At the r²SCAN+rVV10 level, the reaction Ta-O + HF → Ta-F + H-O of one molecule with one Ta-O bond in non-crystalline Ta2O5 (at one typical 1.84 Å bond of the attacked TaO6 unit, leaving O shared by 2 Ta with a bond angle of 145°, product-state values) (remark: a learned potential made the glass; other bonds change too; the attacked bond doesn't fully break) shows a Ta–O distance (attacked atom to leaving atom) of 2.13 Å, a Ta(attacked)–F(molecule) distance of 1.95 Å, a distance between the F of the molecule and the transferred H of 3.08 Å and a distance d(O–H) between the leaving and transferred atoms of 0.99 Å.